Co2LaSiP (space group I4mm, tetragonal)
functional: HSE06 hybrid DFT
mean density of states in a window of roughly ±0.2 eV centred on E_F: 0.364 states/eV per atom
spin polarization P close to the Fermi level: -10.67 %
highest spin magnetic moment among all atomic sites: 1.069 μB

Mn4ZrCaSi4 (space group P4/mmm, tetragonal), Hf substitutional on Zr (HfZr), 1 in 4
functional: PET-OMat-S (machine-learned potential)
substitution energy E_sub: 0.27 eV

K2NiF4-type Ca2SiO4 (space group I4/mmm), Sc substituting for Ca, 1 in 18
functional: r²SCAN+D3(BJ)
net spin magnetic moment per cell: 1 μB
highest spin magnetic moment among all atomic sites: 0.524 μB

Al2PAs (space group P-6m2, hexagonal), (11-20) surface plane, 7.3 Å film
functional: MVS
WF: 5.97 eV

BeZnS2, (010) film, about 12 Å thick ({10-10} on the underlying hexagonal axes), with Te for the outermost S
functional: DFT (PBEsol)
nearest-neighbor distance averaged over all atoms: 2.185 Å
vertical distance between the top and bottom atoms: 11.49 Å
distance from a substituted site to the nearest host atom in the film: 2.387 Å

Sn2RuLa5 (space group Pbam, orthorhombic), (010) surface plane, 18.7 Å film
functional: r2SCAN meta-GGA
nearest-neighbor distance averaged over all atoms: 2.989 Å
z_max − z_min of the slab's atomic positions: 17.34 Å
minimum interatomic distance: 2.586 Å

SnCu4Pd12Sr8Sb15 (space group Imm2, orthorhombic)
functional: SOGGA
mean density of states in a window of roughly ±0.4 eV centred on E_F: 0.406 states/eV per atom

Cu2PdLa5 (space group Fmmm, orthorhombic), Zn substitutional on Pd (ZnPd), 1 in 4
functional: r2SCAN meta-GGA
remark: doubtful: it includes the strain energy of another functional's geometry
substitution energy E_sub: 1.06 eV

wolframite-type ScTaO4 (space group P2/c), Pt substituting for Sc, 25% Pt
functional: mTASK
net spin magnetic moment per cell: 1 μB
highest spin magnetic moment among all atomic sites: 0.634 μB

Al3Cu4W (space group P4/mmm, tetragonal), (110) surface plane, 3.9 Å film
functional: HSE06 hybrid DFT
computed electronic band gap: 0.00 eV

Al6Cu4CaSr (space group P6/mmm, hexagonal)
functional: HSEsol
computed electronic band gap: 0.00 eV

CuY3GeS7 (space group P63, hexagonal), Cl substitutional on S (ClS) (site 2 of 3), 1 in 28
functional: HSE06 hybrid DFT
substitution energy E_sub: 0.79 eV

Ga7PAs2Sb4 (space group Imm2, orthorhombic), neutral Sb-on-As antisite (SbAs) (site 1 of 2), 28-atom cell, from the pure elements
functional: DFT (PBEsol)
defect formation energy: 0.38 eV

PtVTi2N (space group Cmmm, orthorhombic)
functional: r2SCAN meta-GGA
volume per atom: 13.1 Å³/atom

Cu4Pt3 (space group C2/m, monoclinic), (100) surface plane, 15.6 Å film
functional: DFT (PBEsol)
WF: 4.97 eV

Al2SbBi (space group I-42d, tetragonal), (110) surface plane, 4.4 Å film
functional: DFT (PBEsol)
surface energy: 0.47 J/m²

AuPtBaAs2 (space group Cmme, orthorhombic), Sr substitutional on Ba (SrBa), 1 in 6
functional: r2SCAN meta-GGA
mean density of states in a window of roughly ±0.4 eV centred on E_F: 0.284 states/eV per atom

In5Co (space group I4/mcm, tetragonal), Ni substitutional on Co (NiCo), 1 in 4
functional: r2SCAN meta-GGA
substitution energy E_sub: -0.65 eV

CoCs2SeSF (space group P3m1, trigonal)
functional: GW (G₀W₀@PBEsol)
computed electronic band gap: 1.28 eV

TiTaSi (space group P4/nmm)
functional: PET-MAD-S 1.6 (machine-learned potential)
remark: without LO-TO splitting
ω_max(Γ): 403 cm^-1

Ni4Co2FeMn (space group C2/m, monoclinic), Re substitutional on Mn (ReMn), 1 in 4
functional: DFT (PBEsol)
mean density of states in a window of roughly ±0.4 eV centred on E_F: 1.056 states/eV per atom
spin polarization P close to the Fermi level: -12.18 %
net spin magnetic moment per cell: 37.78 μB
highest spin magnetic moment among all atomic sites: 2.944 μB

GaIn4As5 (space group I-4, tetragonal), (100) surface plane, 4.7 Å film
functional: DFT (PBEsol)
surface energy: 0.86 J/m²

LaPdAuSn2 (space group P-1), neutral La-on-Pd antisite, 30-atom cell, from the pure elements
functional: MACE-MPA-0 (machine-learned potential)
remark: doubtful
defect formation energy: 2.46 eV

SrCa2Mg2Ga2 (space group R-3m), (11-20) surface, 9.7 Å film
functional: HSE06 hybrid DFT
remark: doubtful: it includes the strain energy of another functional's geometry
surface energy: 0.75 J/m²

Cr4GeSe8 (space group R-3m, rhombohedral), Pb substitutional on Cr (PbCr) (site 2 of 2), 1 in 8
functional: r2SCAN meta-GGA
lattice parameter along the a axis: 7.369 Å
length of lattice vector c: 18.79 Å
average bond length at the dopant site (6 nearest neighbors): 2.786 Å
volume change per atom: 3.130 %

Pd5CuSn2 (space group Pbam), neutral Pd vacancy (site 1 of 3), 32-atom cell
functional: r²SCAN+D3(BJ)-ATM
mean density of states in a window of roughly ±0.4 eV centred on E_F: 0.356 states/eV per atom

Pd2Si (space group P4/nmm), Al substituting for Si, 1 in 8
functional: PET-OMAD-S (machine-learned potential)
substitution energy E_sub: -0.20 eV

Y2NO (space group R-3m), As substituting for N, 1 in 7
functional: HSEsol
mean density of states in a window of roughly ±0.4 eV centred on E_F: 0.223 states/eV per atom

RhIrCa2Ge4 (space group Amm2, orthorhombic)
functional: HSEsol
mean density of states in a window of roughly ±0.4 eV centred on E_F: 0.340 states/eV per atom

SnCd2GeAs4 (space group I-4, tetragonal)
functional: r2SCAN meta-GGA
remark: doubtful: the gap is so narrow that the bands may be crossed or inverted
computed electronic band gap: 0.02 eV

SnZnGe2O7 (space group C2, monoclinic)
functional: HSE06 hybrid DFT
computed widest DOS gap near the Fermi level E_F: 4.124 eV
computed HOMO-LUMO energy gap ΔE_HL: 4.124 eV

Ge7Si (space group Pm, monoclinic)
functional: HISS
computed widest DOS gap near the Fermi level E_F: 0.794 eV
computed HOMO-LUMO energy gap ΔE_HL: 0.794 eV